{"formula": "ordered Zn₀.₂₅Hg₀.₇₅P₂", "sg": "C2/m, No. 12", "case": "biaxially strained by +0.75% in the (100) plane", "xc": "HSE06+D3(BJ)", "calculated E_gap [eV]": 0.00}
{"formula": "Zr₂CrAu", "sg": "P4/mmm, No. 123", "case": "fixed Zr₂MoAu cell", "xc": "r²SCAN", "calculated E_gap [eV]": 0.00}
{"formula": "AgMn2GaSe4", "sg": "I-42m", "case": "on the lattice of AgZn2GaSe4", "xc": "GGA-PBEsol", "calculated E_gap [eV]": 0.00}
{"formula": "Co₃CuInBi", "sg": "P3m1, No. 156", "xc": "r²SCAN", "calculated E_gap [eV]": 0.00}